First-principles data

TiN(100) (clean surface), hydridodimethylaluminium adsorbed on a full inhibitor layer of aniline (bound by aniline → C6H6N* + ½ H2; 4.5 per nm²), surface cell area 1.78 nm² by rev-vdW-DF2//r2SCAN+rVV10 (remark: not checked against measurements) -> energy of molecular adsorption, with negative values meaning bound -0.46 eV
bare Cu(110) slab, HfCl4 adsorbed on a full inhibitor layer of aniline (bound by aniline → C6H6N* + ½ H2; 3.7 per nm²), less one molecule per cell,, surface cell area 1.08 nm² by r2SCAN+rVV10 (remark: not checked against measurements) -> energy of molecular adsorption, with negative values meaning bound -2.65 eV
dimerized Si(100)-(2×1) slab bearing one NH2 per dimer along one side of the row and one H per dimer along the other, MoCl5 adsorbed on a full inhibitor layer of butanethiol (bound by BuSH + NH2* → C4H9S* + NH3; 3.4 per nm²), less one molecule per cell,, surface cell area 1.18 nm² by HSE06-D3(BJ)//r2SCAN+rVV10 (remark: not checked against measurements) -> energy of molecular adsorption, with negative values meaning bound -1.26 eV
hydroxylated monoclinic ZrO2(-111), with 4.5 bridging OH per nm², carrying the product of O-H* + MoCp2H2 → O-MoH2(C5H5)* + CpH, H2 adsorbed, surface cell area 1.33 nm² by rev-vdW-DF2//r2SCAN+rVV10 (remark: not checked against measurements) -> energy of molecular adsorption, with negative values meaning bound -0.12 eV
amorphous HfO2 with 6.7 OH per nm², tricarbonyl(trimethylenemethane)ruthenium adsorbed on a full inhibitor layer of ethanol (bound by EtOH + OH* → C2H5O* + H2O; 5.9 per nm²), 1.19 nm² cell by optB88-vdW//r2SCAN+rVV10 (remark: not checked against measurements; one patch of a glass that a learned potential made) -> energy of molecular adsorption, with negative values meaning bound -0.78 eV
fluorine-functionalized amorphous Al2O3 at a coverage of 7.2 F/nm², tricarbonyl(trimethylenemethane)ruthenium adsorbed on a full inhibitor layer of (dimethylamino)trimethylsilane (bound by SiMe3(NMe2) → SiMe3(NMe2)*; 0.9 per nm²), surface cell area 1.11 nm² by r2SCAN+rVV10 (remark: not checked against measurements; one patch of a glass that a learned potential made; the slab has a lower form) -> energy of molecular adsorption, with negative values meaning bound -0.90 eV
amorphous MoO3 slab with a surface OH density of 4.1 per nm², modeling the native oxide on molybdenum, tricarbonyl(trimethylenemethane)ruthenium adsorbed on a full inhibitor layer of pyridine (bound by pyridine → C5H4N* + H*; 2.0 per nm²), less one molecule per cell,, surface cell area 1.46 nm² by HSE06-D3(BJ)//r2SCAN+rVV10 (remark: not checked against measurements; one patch of a glass that a learned potential made) -> energy of molecular adsorption, with negative values meaning bound -0.79 eV
bare Ir(111) slab, MoO2Cl2 adsorbed on a full inhibitor layer of butanethiol (bound by BuSH → C4H9S* + ½ H2; 5.7 per nm²), surface cell area 1.59 nm² by r2SCAN+rVV10 (remark: not checked against measurements) -> energy of molecular adsorption, with negative values meaning bound -0.64 eV
amorphous Si3N4 with 4.3 NH2 and 4.3 NH per nm², HfCl4 adsorbed on a full inhibitor layer of phenol (bound by phenol → C6H5O* + H*; 1.7 per nm²), less one molecule per cell,, 1.16 nm² cell by ωB97M-V//r2SCAN+rVV10 (remark: not checked against measurements; one patch of a glass that a learned potential made; the slab has a lower form) -> energy of molecular adsorption, with negative values meaning bound -2.14 eV
bare Ru(0001), HfCl4 adsorbed on a full inhibitor layer of (dimethylamino)dimethyl(3,3,3-trifluoropropyl)silane (bound by SiMe2(C2H4CF3)(NMe2) → SiC7H15NF3* + ½ H2; 1.9 per nm²), less one molecule per cell,, 1.57 nm² cell by rev-vdW-DF2//r2SCAN+rVV10 (remark: not checked against measurements) -> energy of molecular adsorption, with negative values meaning bound -2.68 eV
bare W(110), H2O adsorbed on a full inhibitor layer of ethanethiol (bound by EtSH → C2H5S* + ½ H2; 6.1 per nm²), 1.48 nm² cell by RPBE//r2SCAN+rVV10 (remark: r2SCAN+rVV10 missed its lab check on layers' densities and losses) -> energy of molecular adsorption, with negative values meaning bound 0.01 eV
amorphous SiO2 with 4.1 OH/nm², bis(hexafluoroacetylacetonato)copper adsorbed on a full inhibitor layer of (dimethylamino)trimethylsilane (bound by SiMe3(NMe2) + H* → SiC3H9* + C2H7N; 2.8 per nm²), less one molecule per cell,, surface cell area 1.45 nm² by HSE06-D3(BJ)//r2SCAN+rVV10 (remark: not checked against measurements; one patch of a glass that a learned potential made; the slab has a lower form) -> energy of molecular adsorption, with negative values meaning bound -0.89 eV
clean c-TaN(100), distorted, HfCl4 adsorbed on a full inhibitor layer of aniline (bound by aniline → C6H6N* + ½ H2; 3.9 per nm²), surface cell area 1.54 nm² by r2SCAN+rVV10 (remark: not checked against measurements; its electronic state is in doubt; the ideal slab's distortion is peculiar to this cell) -> energy of molecular adsorption, with negative values meaning bound -0.57 eV
bare Co(0001) slab, tetrakis(ethylmethylamido)hafnium adsorbed, surface cell area 1.47 nm² by rev-vdW-DF2//r2SCAN+rVV10 (remark: this method missed its lab check on desorption) -> energy of molecular adsorption, with negative values meaning bound -2.08 eV
bare Mo(110) slab, Mo(CO)6 adsorbed on a full inhibitor layer of 3-hexyne (bound by hexyne → C6H9* + ½ H2; 3.3 per nm²), surface cell area 1.54 nm² by optB88-vdW//r2SCAN+rVV10 (remark: not checked against measurements) -> energy of molecular adsorption, with negative values meaning bound -0.58 eV